HSE12s predicts that Fe [Fm-3m] (remark: doubtful) has a density of states within about 0.4 eV of the Fermi energy of 0.496 states/eV per atom.

DFT-LDA predicts that Na1 Se8 Ti5 [C2/m] has a density of states within about 0.4 eV of the Fermi energy of 0.723 states/eV per atom.

rVV10 predicts that Ge1 Nb4 Se8 [C2/m] has a density of states within about 0.4 eV of the Fermi energy of 0.541 states/eV per atom.

GGA-PBEsol predicts that Ca1 Ga2 Pt2 Sc1(11-20) [P-3m1] (slab thickness = 4.4 Å) has a surface formation energy of 1.40 J/m^2.